First-principles data

r²SCAN gives BaSrNiWO₆ (F4̄3m, No. 216) (-0.8% uniaxial deformation along [001]) a theoretical density of 7.363 g/cm3, an avg. NN distance r_NN of 2.116 Å, a shortest bond length from Sr to its first coordination sphere of 2.818 Å, a maximum distance from Sr to its first-shell neighbors of 2.832 Å and an average strain perpendicular to the loading direction of 0.240 %.
GGA-PBE gives ZnMg₂N₂ (P3̄m1, No. 164) a theoretical density of 4.063 g/cm3, an avg. NN distance r_NN of 2.138 Å, a cell parameter a of 3.485 Å, a lattice parameter c of 5.517 Å and a Zn-site bond length averaged over the 6 nearest neighbours of 2.430 Å.
GGA-PBEsol predicts that Li₂PbHfSe₄ (Pmm2, No. 25) has a theoretical density of 6.497 g/cm3, an avg. NN distance r_NN of 2.689 Å, a cell parameter a of 3.885 Å, a unit cell dimension b of 5.399 Å, a lattice parameter c of 8.718 Å and a Hf-site bond length averaged over the 6 nearest neighbours of 2.674 Å.
GGA-PBEsol gives Li2SrTaNbO7 (P4/nmm) a theoretical density of 5.745 g/cm3, an avg. NN distance r_NN of 2.029 Å, a cell parameter a of 3.947 Å and a lattice parameter c of 18.08 Å.
GGA-PBE gives Sc₂AlGaN₄ (P1̄, No. 2) (P1̄ ordered phase, 80% dissimilar pairs) a theoretical density of 4.828 g/cm3, an avg. NN distance r_NN of 2.122 Å, a cell parameter a of 5.341 Å, a unit cell dimension b of 6.171 Å and a lattice parameter c of 6.183 Å.
GGA-PBEsol gives HfMoTi2O8 (C222) a theoretical density of 5.612 g/cm3, an avg. NN distance r_NN of 1.974 Å, a cell parameter a of 5.491 Å, a unit cell dimension b of 9.785 Å, a lattice parameter c of 5.487 Å and a Mo-site bond length averaged over the 6 nearest neighbours of 1.981 Å.
PBE+D3(BJ) gives PbHfN₂ (P3m1, No. 156) a theoretical density of 8.856 g/cm3, an avg. NN distance r_NN of 2.119 Å, a cell parameter a of 3.494 Å, a lattice parameter c of 7.336 Å and a Hf-site bond length averaged over the 4 nearest neighbours of 2.064 Å.
Experiment gives Hf2Pd (I4/mmm) a = 3.251, c = 11.061 Å (C11b). GGA-PBEsol gives Hf2Pd (I4/mmm) a theoretical density of 13.70 g/cm3, an avg. NN distance r_NN of 2.846 Å, a cell parameter a of 3.255 Å, a lattice parameter c of 10.60 Å and a Pd-site bond length averaged over the 12 nearest neighbours of 2.982 Å.
DFT-LDA gives CdZn₂S₃ (P3m1, No. 156) a theoretical density of 4.614 g/cm3, an avg. NN distance r_NN of 2.325 Å, a cell parameter a of 3.844 Å, a lattice parameter c of 9.543 Å and a S-site bond length averaged over the 4 nearest neighbours of 2.368 Å.
GGA-PBEsol gives In3GaS4 (Cmmm) a theoretical density of 5.337 g/cm3, an avg. NN distance r_NN of 2.734 Å, a cell parameter a of 7.815 Å, a unit cell dimension b of 11.06 Å, a lattice parameter c of 3.906 Å and a S-site bond length averaged over the 6 nearest neighbours of 2.764 Å.
GGA-PBE predicts that bismuth scandium oxide (Pm3̄m, No. 221) has a theoretical density of 7.401 g/cm3, an avg. NN distance r_NN of 2.207 Å, a cell parameter a of 4.076 Å and a minimum distance from Bi to any other atom of 2.882 Å.
GGA-PBEsol predicts that InAuO (P4/mmm, No. 123) has a theoretical density of 10.61 g/cm3, an avg. NN distance r_NN of 2.324 Å, a cell parameter a of 3.335 Å, a lattice parameter c of 4.613 Å and an Au-site bond length averaged over the 4 nearest neighbours of 2.358 Å.
In experiments on ZrN (fcc, Fm-3m), the density is 7.09 g/cm³. GGA-PBEsol gives zirconium mononitride (P6₃/mmc, No. 194) (initial space group P63mc) a theoretical density of 7.113 g/cm3, an avg. NN distance r_NN of 2.311 Å, a cell parameter a of 3.169 Å, a lattice parameter c of 5.651 Å and a minimum distance from Zr to any other atom of 2.311 Å.
GGA-PBE predicts that ZrTaAlC (P6̄m2, No. 187) has a theoretical density of 8.210 g/cm3, an avg. NN distance r_NN of 2.399 Å, a cell parameter a of 3.186 Å and a lattice parameter c of 28.64 Å.
GGA-PBEsol gives IrPtCuAl3 (P4mm) a theoretical density of 10.83 g/cm3, an avg. NN distance r_NN of 2.594 Å, a cell parameter a of 3.022 Å, a lattice parameter c of 8.929 Å and a Cu-site bond length averaged over the 8 nearest neighbours of 2.577 Å.
GGA-PBE gives ZrTaNbN₃ (C2/c, No. 15) a theoretical density of 10.01 g/cm3, a cell parameter a of 5.552 Å, a unit cell dimension b of 9.387 Å, a lattice parameter c of 5.455 Å and a β (conventional cell) of 108.2 °.